First-principles data

Q: What does N12 give for In$_{2}$CdCu$_{2}$Se$_{5}$(010) (space group Cm) (thickness t = 6.2 Å)?
A: The VBM depth below vacuum is 4.38 eV.

Q: What does GGA-PBEsol give for the (110) surface of MnO2 (space group I4/m) (20.6 Å film) (remark: not the ground state)?
A: The VBM depth below vacuum is 6.74 eV.

Task: estimate the WC result for a film with its surfaces parallel to the (100) planes of BeCN$_{2}$ (film thickness ~9 Å, plane indexed on the ordered lattice, Ge replacing the outermost C atoms).
Answer: VBM depth below vacuum 4.78 eV

Q: What does r²SCAN give for monoclinic NbAlO$_{4}$(110) (space group C2/m) (thickness t = 10.7 Å)?
A: The VBM depth below vacuum is 7.33 eV.